Simulation summary

Compound; Symmetry; Case; Method; Remark; Result
trigonal As1 B1; P3m1, #156; isolated sheet, 3-layer; rev-vdW-DF2; doubtful; hole effective mass mh* harmonically averaged over directions 0.146 mₑ
h-MgO(11-20) surface; P6_3/mmc, #194; film thickness 7.0 Å; GGA-PBE; -; "mean nearest-neighbour (NN) spacing 1.994 Å; film thickness measured between the outermost atomic centers 5.283 Å; minimum interatomic distance 1.981 Å"